DFT results

Formula & Case & Theory & Remark & log10(k∞,max/s⁻¹) at 200 °C & log10(k∞,max/s⁻¹) at 300 °C & log10(k∞,max/s⁻¹) at 400 °C \\
\hline
gas-phase reaction W(CO)5(PMe3) → W(CO)4(PMe3) + CO & - & a collision-limit estimate on ωB97M(2)//PBE0-D3(BJ) & not checked against measurements & -3.9 & -0.1 & 2.6 \\
gas-phase reaction CoCp(chd) → Co(chd) + Cp & chd: 1,3-cyclohexadiene & a collision-limit estimate on r²SCAN-D4//PBE0-D3(BJ) & not checked against measurements; a ground state's spin is unsure & -27.5 & -19.1 & -13.1 \\
gas-phase reaction YCl3(thf) → YCl3 + THF & thf: tetrahydrofuran & a collision-limit estimate on r²SCAN-D4//PBE0-D3(BJ) & not checked against measurements & 1.2 & 4.1 & 6.1 \\
the gas-phase reaction WCl5(SH) → WCl5 + SH & - & a collision-limit estimate on ωB97M-V//PBE0-D3(BJ) & not checked against measurements; spin-orbit coupling is treated only roughly & 5.4 & 7.5 & 9.0 \\
gas-phase reaction GeF → Ge + F & - & a collision-limit estimate on ωB97M(2)//PBE0-D3(BJ) & not checked against measurements & -41.0 & -31.2 & -24.3 \\
the gas-phase reaction PH2I → PH2 + I & - & a collision-limit estimate on ωB97M(2)//PBE0-D3(BJ) & not checked against measurements & -7.3 & -3.3 & -0.4 \\
gas-phase reaction SiCl3(NHtBu) → SiCl3 + NHtBu & - & a collision-limit estimate on CCSD(T)//PBE0-D3(BJ) & not checked against measurements & -28.4 & -19.9 & -14.0 \\
gas-phase reaction Pd(dmap)2 → Pd(dmap) + dmap & dmap: 1-dimethylamino-2-propoxo & a collision-limit estimate on ωB97M(2)//PBE0-D3(BJ) & not checked against measurements; far from the other functionals & -25.3 & -16.9 & -11.0 \\
gas-phase reaction AlCp3 → AlCp2 + Cp & - & a collision-limit estimate on r²SCAN-D4//PBE0-D3(BJ) & not checked against measurements & -8.3 & -3.4 & 0.0 \\
gas-phase reaction [Ga(OEt)3]2 → 2 Ga(OEt)3 & - & a collision-limit estimate on ωB97M(2)//PBE0-D3(BJ) & not checked against measurements & -3.1 & 0.8 & 3.6 \\
gas-phase reaction Se(nPr)2 → Se(nPr) + nPr & - & a collision-limit estimate on ωB97M(2)//PBE0-D3(BJ) & not checked against measurements & -9.9 & -4.5 & -0.8 \\
gas-phase reaction Rh(acac)(cod) → Rh(cod) + acac & acac: acetylacetonato, cod: 1,5-cyclooctadiene & a collision-limit estimate on PBE0-D3(BJ) & not checked against measurements & -23.7 & -15.7 & -10.1 \\
gas-phase reaction SbHCl2 → SbCl2 + H & - & a collision-limit estimate on CCSD(T)//PBE0-D3(BJ) & not checked against measurements & -12.1 & -7.2 & -3.7 \\
gas-phase reaction InCl2(O2CH) → InCl2 + O2CH & - & a collision-limit estimate on r²SCAN-D4//PBE0-D3(BJ) & not checked against measurements & -19.5 & -12.6 & -7.8 \\
gas-phase reaction [Li(NMe2)]2 → 2 Li(NMe2) & - & a collision-limit estimate on r²SCAN-D4//PBE0-D3(BJ) & not checked against measurements & -6.1 & -1.8 & 1.2 \\
gas-phase reaction GaMe2(OH) → GaMe(OH) + Me & - & a collision-limit estimate on ωB97M(2)//PBE0-D3(BJ) & not checked against measurements & -16.7 & -10.6 & -6.3 \\